Simulation summary

HfTeSe4 (space group P2/m), sheet, 2 layers / HSE06+D3(BJ) / calculated smallest valence-to-conduction band gap at the same k-point: 1.420 eV
In$_{5}$AlP$_{6}$ (space group R3) / PET-OMAD-S (machine-learned potential) / average volume per atom: 24.5 A^3/atom
NiCu3 (space group P4/mmm), neutral Ni-on-Cu antisite (next to 12 Cu), 32-atom cell / DFT (PBEsol) / density of electronic states g(E) within roughly 0.4 eV on either side of the Fermi level: 0.826 states/eV per atom
MgCdSSe (space group P4/mmm), (110) surface, 13.6 Å film / r²SCAN+SOC (remark: doubtful: it includes the strain energy of another functional's geometry) / surface energy: 0.30 J m⁻²
BaAg$_{2}$Sn$_{2}$ (space group I4/mmm), Rb$_\text{Ba}$, 1 out of 5 / HSE06 hybrid DFT / density of electronic states g(E) within roughly 0.4 eV on either side of the Fermi level: 0.360 states/eV per atom
Ba$_{4}$Mg$_{3}$Ag(110) surface (space group P4/mmm), 14.8-Å-thick slab / DFT (PBEsol) / density of electronic states g(E) within roughly 0.2 eV on either side of the Fermi level: 0.999 states/eV per atom
K$_{2}$LiRhF$_{6}$ (space group Fm$\bar{3}$m) / DFT-LDA / average volume per atom: 12.0 A^3/atom
ordered InTe$_{0.25}$S$_{0.75}$ (space group Pm) / DFT (PBEsol) / VRH shear modulus G: 19.43 GPa / Young's modulus (Voigt–Reuss–Hill average): 48.43 GPa / polycrystalline Poisson's ratio ν (Hill average): 0.246